Calculated properties

Task: estimate the HSE06 result for interstitial H in the near-interface region of the Al2O3/In-terminated InP(001) system (0.7 Å into the amorphous Al2O3 from interface 2, the lower cation-terminated (001) face of InP against Al2O3, bonded to 1 O at charge +1, bonded to 1 In at charge -1) (remark: one site in one model; shallow levels aren't counted; includes a wider rearrangement of the stack; its depth differs with its charge).
Answer: charge state stable throughout the band gap of InP 1 e

Task: estimate the HSE06 result for DB_In (back bonds to 2 P + 1 O) near the HfO2/InP interface on the In-terminated (001) face of InP (bottom cation-terminated (001) InP/HfO2 interface #2, site 1.0 Å into InP) (remark: one site in one model; shallow levels aren't counted).
Answer: charge state stable throughout the band gap of InP 1 e